Simulation summary

Within r2SCAN meta-GGA, BaIr2Si2 (space group P21/c) (r²SCAN geometry, b < c < a setting) is found to have a ρ0λ from the directionally averaged conductivity in the constant-mean-free-path approximation of 35.6 ×10⁻¹⁶ Ω m².

Within GGA-PBEsol, Nd2CuO4-type La2O4Pd (structure optimized with r2SCAN) (remark: it has a gap, or nearly one, in some functional, so may be no metal) is found to have a ρ₀λ product along a (constant mean free path approximation) of 21.7 ×10⁻¹⁶ Ω m², a (ρ₀λ)_c, constant mean free path of 6790 ×10⁻¹⁶ Ω m² and a ρ0λ from the directionally averaged conductivity in the constant-mean-free-path approximation of 32.5 ×10⁻¹⁶ Ω m².

SrCuP (space group P63/mmc) (r2SCAN structure) was studied in r2SCAN + SOC (remark: its Fermi surface is small, so slight doping could change this greatly; it has a gap, or nearly one, in some functional, so may be no metal), where its ρ₀λ product along a (constant mean free path approximation) equals 263 ×10⁻¹⁶ Ω m², its (ρ₀λ)_c, constant mean free path equals 878 ×10⁻¹⁶ Ω m² and its ρ0λ from the directionally averaged conductivity in the constant-mean-free-path approximation equals 343 ×10⁻¹⁶ Ω m².

NbPRu (space group Pnma) (structure optimized with r2SCAN, axes chosen so that c > a > b) was studied in GGA-PBEsol, where its ρ₀λ product along a (constant mean free path approximation) equals 36.0 ×10⁻¹⁶ Ω m², its ρλ along the b axis at constant λ equals 30.1 ×10⁻¹⁶ Ω m², its (ρ₀λ)_c, constant mean free path equals 62.7 ×10⁻¹⁶ Ω m² and its ρ0λ from the directionally averaged conductivity in the constant-mean-free-path approximation equals 39.0 ×10⁻¹⁶ Ω m².

CPbTi2 MAX phase was studied in r2SCAN + SOC (remark: not checked against measurements), where its ρ₀λ product along a (constant mean free path approximation) equals 9.80 ×10⁻¹⁶ Ω m², its (ρ₀λ)_c, constant mean free path equals 53.0 ×10⁻¹⁶ Ω m² and its direction-averaged ρ₀λ product (constant mean free path approximation) equals 13.5 ×10⁻¹⁶ Ω m².

NbPbS2 (space group P63/mmc) (structure optimized with r2SCAN) was studied in HSE06 hybrid DFT, where its ρ₀λ product along a (constant mean free path approximation) equals 17.9 ×10⁻¹⁶ Ω m², its (ρ₀λ)_c, constant mean free path equals 53.2 ×10⁻¹⁶ Ω m² and its ρ0λ from the directionally averaged conductivity in the constant-mean-free-path approximation equals 22.9 ×10⁻¹⁶ Ω m².

Within r2SCAN + SOC, Rh2Ge (space group Pnma) (r2SCAN structure, axes b < a < c) is found to have a ρ₀λ product along a (constant mean free path approximation) of 16.3 ×10⁻¹⁶ Ω m², a ρλ along the b axis at constant λ of 16.0 ×10⁻¹⁶ Ω m², a (ρ₀λ)_c, constant mean free path of 13.8 ×10⁻¹⁶ Ω m² and a ρ0λ from the directionally averaged conductivity in the constant-mean-free-path approximation of 15.3 ×10⁻¹⁶ Ω m².

Be12Mo (space group I4/mmm) (structure optimized with r2SCAN) was studied in r2SCAN meta-GGA, where its ρ₀λ product along a (constant mean free path approximation) equals 26.1 ×10⁻¹⁶ Ω m², its (ρ₀λ)_c, constant mean free path equals 15.6 ×10⁻¹⁶ Ω m² and its ρ0λ from the directionally averaged conductivity in the constant-mean-free-path approximation equals 21.3 ×10⁻¹⁶ Ω m².

Within GGA-PBEsol, Ag2Si2Sr (space group I4/mmm) (structure optimized with r2SCAN) is found to have a ρ₀λ product along a (constant mean free path approximation) of 17.5 ×10⁻¹⁶ Ω m², a (ρ₀λ)_c, constant mean free path of 12.5 ×10⁻¹⁶ Ω m² and a ρ0λ from the directionally averaged conductivity in the constant-mean-free-path approximation of 15.4 ×10⁻¹⁶ Ω m².

YNi4B (space group P6/mmm) was studied in LAK (remark: not checked against measurements), where its ρ₀λ product along a (constant mean free path approximation) equals 24.3 ×10⁻¹⁶ Ω m², its (ρ₀λ)_c, constant mean free path equals 9.31 ×10⁻¹⁶ Ω m² and its direction-averaged ρ₀λ product (constant mean free path approximation) equals 15.8 ×10⁻¹⁶ Ω m².

Within TASK, AgPt5Si (space group P4/mmm) (remark: not checked against measurements) is found to have a ρ₀λ product along a (constant mean free path approximation) of 8.71 ×10⁻¹⁶ Ω m², a (ρ₀λ)_c, constant mean free path of 7.97 ×10⁻¹⁶ Ω m² and a direction-averaged ρ₀λ product (constant mean free path approximation) of 8.45 ×10⁻¹⁶ Ω m².

ScOs3B4 (space group Cmcm) (r2SCAN structure, axes a < c < b) was studied in r2SCAN + SOC, where its ρ₀λ product along a (constant mean free path approximation) equals 20.0 ×10⁻¹⁶ Ω m², its ρλ along the b axis at constant λ equals 369 ×10⁻¹⁶ Ω m², its (ρ₀λ)_c, constant mean free path equals 16.9 ×10⁻¹⁶ Ω m² and its ρ0λ from the directionally averaged conductivity in the constant-mean-free-path approximation equals 26.8 ×10⁻¹⁶ Ω m².

Within r2SCAN meta-GGA, CsCl-type RhTi (remark: not checked against measurements; the phonons aren't converged; the lattice has imaginary phonons at 295 K in one or more functionals) is found to have a ρ₀λ figure of merit in the constant-mean-free-path approximation of 5.36 ×10⁻¹⁶ Ω m².

Pt5AlP (space group P4/mmm) (r2SCAN structure) was studied in r2SCAN meta-GGA, where its ρ₀λ product along a (constant mean free path approximation) equals 45.5 ×10⁻¹⁶ Ω m², its (ρ₀λ)_c, constant mean free path equals 31.3 ×10⁻¹⁶ Ω m² and its ρ0λ from the directionally averaged conductivity in the constant-mean-free-path approximation equals 39.5 ×10⁻¹⁶ Ω m².

NbNiTe5 (space group Cmcm) (relaxed using the r2SCAN functional, a the shortest axis and c the longest) was studied in LAK (remark: without dispersion, so weakly bound layers or chains may lie too far apart), where its ρ₀λ product along a (constant mean free path approximation) equals 21.2 ×10⁻¹⁶ Ω m², its ρλ along the b axis at constant λ equals 227 ×10⁻¹⁶ Ω m², its (ρ₀λ)_c, constant mean free path equals 36.9 ×10⁻¹⁶ Ω m² and its ρ0λ from the directionally averaged conductivity in the constant-mean-free-path approximation equals 38.1 ×10⁻¹⁶ Ω m².

Al2Ru (space group I4/mmm) (structure optimized with r2SCAN) was studied in r2SCAN + SOC (remark: its Fermi surface is small, so slight doping could change this greatly; it has a gap, or nearly one, in some functional, so may be no metal), where its ρ₀λ product along a (constant mean free path approximation) equals 479 ×10⁻¹⁶ Ω m², its (ρ₀λ)_c, constant mean free path equals 341 ×10⁻¹⁶ Ω m² and its ρ0λ from the directionally averaged conductivity in the constant-mean-free-path approximation equals 422 ×10⁻¹⁶ Ω m².

MgP4Rh6 (space group P-6m2) (structure optimized with r2SCAN) was studied in HSE06 hybrid DFT, where its ρ₀λ product along a (constant mean free path approximation) equals 27.3 ×10⁻¹⁶ Ω m², its (ρ₀λ)_c, constant mean free path equals 25.8 ×10⁻¹⁶ Ω m² and its ρ0λ from the directionally averaged conductivity in the constant-mean-free-path approximation equals 26.8 ×10⁻¹⁶ Ω m².

Cu2LiSi (space group Fm-3m) (structure optimized with r2SCAN) was studied in HSE06 hybrid DFT, where its ρ₀λ figure of merit in the constant-mean-free-path approximation equals 9.11 ×10⁻¹⁶ Ω m².

Within GGA-PBEsol, B2LuRu3 (space group P6/mmm) (remark: not checked against measurements; the phonons aren't converged; the lattice has imaginary phonons at 295 K in one or more functionals) is found to have a ρ₀λ product along a (constant mean free path approximation) of 13.4 ×10⁻¹⁶ Ω m², a (ρ₀λ)_c, constant mean free path of 8.47 ×10⁻¹⁶ Ω m² and a direction-averaged ρ₀λ product (constant mean free path approximation) of 11.2 ×10⁻¹⁶ Ω m².

B2 PdAl (space group Pm-3m) was studied in RPBE (remark: not checked against measurements), where its ρ₀λ figure of merit in the constant-mean-free-path approximation equals 8.28 ×10⁻¹⁶ Ω m².

Within r2SCAN meta-GGA, La4Rh3 (space group I-43d) (structure optimized with r2SCAN) is found to have a ρ₀λ figure of merit in the constant-mean-free-path approximation of 25.2 ×10⁻¹⁶ Ω m².

Within HSE06 hybrid DFT, Ni2Sc3Si3 (space group Cmcm) (relaxed using the r2SCAN functional, a the shortest axis and c the longest) is found to have a ρ₀λ product along a (constant mean free path approximation) of 23.5 ×10⁻¹⁶ Ω m², a ρλ along the b axis at constant λ of 25.1 ×10⁻¹⁶ Ω m², a (ρ₀λ)_c, constant mean free path of 45.1 ×10⁻¹⁶ Ω m² and a ρ0λ from the directionally averaged conductivity in the constant-mean-free-path approximation of 28.7 ×10⁻¹⁶ Ω m².

Within HSE06 hybrid DFT, Rh9Si5Y4 (space group R-3m) (structure optimized with r2SCAN) is found to have a ρ₀λ product along a (constant mean free path approximation) of 33.4 ×10⁻¹⁶ Ω m², a (ρ₀λ)_c, constant mean free path of 13.2 ×10⁻¹⁶ Ω m² and a ρ0λ from the directionally averaged conductivity in the constant-mean-free-path approximation of 22.1 ×10⁻¹⁶ Ω m².

LuZn3 (space group Pnma) (structure optimized with r2SCAN, axes chosen so that c > a > b) was studied in LAK, where its ρ₀λ product along a (constant mean free path approximation) equals 14.8 ×10⁻¹⁶ Ω m², its ρλ along the b axis at constant λ equals 12.9 ×10⁻¹⁶ Ω m², its (ρ₀λ)_c, constant mean free path equals 25.0 ×10⁻¹⁶ Ω m² and its ρ0λ from the directionally averaged conductivity in the constant-mean-free-path approximation equals 16.2 ×10⁻¹⁶ Ω m².

Within GGA-PBEsol, In2LiPd (space group Fm-3m) (remark: not checked against measurements) is found to have a ρ₀λ figure of merit in the constant-mean-free-path approximation of 12.1 ×10⁻¹⁶ Ω m².

arsenopyrite-type CoSb2 (structure optimized with r2SCAN, axes chosen so that c > a > b) was studied in LAK (remark: its Fermi surface is small, so slight doping could change this greatly), where its ρ0λ from the directionally averaged conductivity in the constant-mean-free-path approximation equals 160 ×10⁻¹⁶ Ω m².

Within HSE06 hybrid DFT, GeLi2Zn (space group P63/mmc) (structure optimized with r2SCAN) is found to have a ρ₀λ product along a (constant mean free path approximation) of 41.3 ×10⁻¹⁶ Ω m², a (ρ₀λ)_c, constant mean free path of 168 ×10⁻¹⁶ Ω m² and a ρ0λ from the directionally averaged conductivity in the constant-mean-free-path approximation of 55.1 ×10⁻¹⁶ Ω m².

AsNiTi (space group Pnma) (structure optimized with r2SCAN, axes chosen so that c > a > b) was studied in r2SCAN + SOC, where its ρ₀λ product along a (constant mean free path approximation) equals 15.8 ×10⁻¹⁶ Ω m², its ρλ along the b axis at constant λ equals 29.1 ×10⁻¹⁶ Ω m², its (ρ₀λ)_c, constant mean free path equals 23.5 ×10⁻¹⁶ Ω m² and its ρ0λ from the directionally averaged conductivity in the constant-mean-free-path approximation equals 21.4 ×10⁻¹⁶ Ω m².

AuCaCd (space group Pnma) (structure optimized with r2SCAN, axes chosen so that c > a > b) was studied in LAK, where its ρ₀λ product along a (constant mean free path approximation) equals 19.4 ×10⁻¹⁶ Ω m², its ρλ along the b axis at constant λ equals 14.2 ×10⁻¹⁶ Ω m², its (ρ₀λ)_c, constant mean free path equals 18.1 ×10⁻¹⁶ Ω m² and its ρ0λ from the directionally averaged conductivity in the constant-mean-free-path approximation equals 16.9 ×10⁻¹⁶ Ω m².

Within r2SCAN + SOC, GeHfTe (space group P4/nmm) (structure optimized with r2SCAN) is found to have a ρ₀λ product along a (constant mean free path approximation) of 21.7 ×10⁻¹⁶ Ω m², a (ρ₀λ)_c, constant mean free path of 254 ×10⁻¹⁶ Ω m² and a ρ0λ from the directionally averaged conductivity in the constant-mean-free-path approximation of 31.3 ×10⁻¹⁶ Ω m².

NiTaTe2 (space group Pmna) (structure relaxed with r2SCAN, axes chosen so that a > b > c) was studied in GGA-PBEsol (remark: without dispersion, so weakly bound layers or chains may lie too far apart), where its ρ₀λ product along a (constant mean free path approximation) equals 71.6 ×10⁻¹⁶ Ω m², its ρλ along the b axis at constant λ equals 104 ×10⁻¹⁶ Ω m², its (ρ₀λ)_c, constant mean free path equals 17.1 ×10⁻¹⁶ Ω m² and its ρ0λ from the directionally averaged conductivity in the constant-mean-free-path approximation equals 36.6 ×10⁻¹⁶ Ω m².

Within GGA-PBEsol, full-Heusler LuNi2Sn (structure optimized with r2SCAN) is found to have a ρ₀λ figure of merit in the constant-mean-free-path approximation of 12.1 ×10⁻¹⁶ Ω m².